{"compound": "rhombohedral ordered ScGa0.5Al0.5O3", "space_group": "R3", "method": "DFT (PBEsol)", "Sc3AlO6–Ga3AlO6 mixing energy (R3 endmembers as reference) [meV/atom]": 8.896}